the reaction CH3OH* → CH3O* + H* on Ru(10-15) precovered with 1.8 (Cp) per nm² (1.69 nm² cell) was studied in r²SCAN+rVV10//rev-vdW-DF2 (remark: the same calculation in rev-vdW-DF2 missed its lab check on clean surfaces' barriers; any barrier to entering the layer is left out), where its E_a,app (from the gas-phase reactant) equals -0.33 eV.